the gas-phase dissociative electron attachment e⁻ + SnEt2Cl2 → SnEt2Cl⁻ + Cl; r2SCAN-D4//ωB97X-D3(BJ) (remark: not checked against measurements); thermochemical threshold energy at 0 K 1.81 eV
dissociative (e,2e) reaction of gas-phase C2H5F leading to neutral CH2FCH2 and the H⁺ ion, parent molecule: fluoroethane; PBE0-D3(BJ)//ωB97X-D3(BJ); thermochemical threshold energy at 0 K 17.84 eV
ion-pair production in the gas phase (e + CrOBr2 → CrBr2⁺ + O⁻ + e); B2GP-PLYP-D3(BJ)//ωB97X-D3(BJ) (remark: not checked against measurements; spin-contaminated); thermochemical threshold energy at 0 K 12.76 eV
dissociative ionization of gas-phase TiI4 by electron impact to give TiI3⁺ + I + 2e⁻; B2GP-PLYP-D3(BJ)//ωB97X-D3(BJ) (remark: not checked against measurements; includes a large, rough spin-orbit shift); thermochemical threshold energy at 0 K 10.73 eV
gas-phase dissociative ionization e⁻ + Hguan → (CH3)2CHNHC(N(CH3)2)NC(CH3)2⁺ + H + 2 e⁻, parent molecule: N,N'-diisopropyl-N'',N''-dimethylguanidine; ωB97M-V//ωB97X-D3(BJ); thermochemical threshold energy at 0 K 7.94 eV
the gas-phase ion-pair formation e⁻ + MoMe(CO)2 → Mo(CO)2⁺ + CH3⁻ + e⁻; PBE0-D3(BJ)//ωB97X-D3(BJ) (remark: not checked against measurements); thermochemical threshold energy at 0 K 9.67 eV
dissociative ionization of gas-phase GeHFCl by electron impact to give GeFCl⁺ + H + 2e⁻; ωB97M-V//ωB97X-D3(BJ) (remark: not checked against measurements); thermochemical threshold energy at 0 K 11.81 eV
gas-phase dissociative electron attachment e⁻ + Ir(NMe2) → Ir + NMe2⁻; PBE0-D3(BJ)//ωB97X-D3(BJ) (remark: not checked against measurements); thermochemical threshold energy at 0 K 2.32 eV
gas-phase dissociative ionization e⁻ + InCl(NMe2)2 → In(NMe2)2 + Cl⁺ + 2 e⁻; ωB97M-V//ωB97X-D3(BJ) (remark: not checked against measurements); thermochemical threshold energy at 0 K 17.07 eV
dissociative (e,2e) reaction of gas-phase AlH2(OH2) leading to neutral AlH(OH2) and the H⁺ ion; CCSD(T)//ωB97X-D3(BJ) (remark: not checked against measurements; a structure keeps a stray imaginary mode); thermochemical threshold energy at 0 K 15.89 eV
gas-phase ion-pair formation e⁻ + Te(vinyl) → Te⁻ + C2H3⁺ + e⁻; CCSD(T)//ωB97X-D3(BJ) (remark: not checked against measurements); thermochemical threshold energy at 0 K 9.35 eV
gas-phase dissociative electron attachment e⁻ + Sn(dmamp)2 → Sn(dmamp) + dmamp⁻, dmamp: 1-dimethylamino-2-methyl-2-propoxo; PBE0-D3(BJ)//ωB97X-D3(BJ) (remark: not checked against measurements); thermochemical threshold energy at 0 K 1.99 eV
gas-phase dissociative ionization e⁻ + InMe(OAc) → InMe + OAc⁺ (rearranged) + 2 e⁻; B2GP-PLYP-D3(BJ)//ωB97X-D3(BJ) (remark: not checked against measurements); thermochemical threshold energy at 0 K 10.47 eV
AsO(OH)⁺ + OH + 2e⁻ channel in electron ionization of gas-phase AsO(OH)2; PBE0-D3(BJ)//ωB97X-D3(BJ) (remark: not checked against measurements); thermochemical threshold energy at 0 K 12.04 eV
gas-phase ion-pair formation e⁻ + ZnCl(OtBu) → Zn(OtBu)⁺ + Cl⁻ + e⁻; B2GP-PLYP-D3(BJ)//ωB97X-D3(BJ) (remark: not checked against measurements); thermochemical threshold energy at 0 K 8.91 eV
gas-phase dissociative electron attachment e⁻ + Ta(NEt)F3 → TaF3⁻ + NEt; B2GP-PLYP-D3(BJ)//ωB97X-D3(BJ) (remark: not checked against measurements); thermochemical threshold energy at 0 K 5.30 eV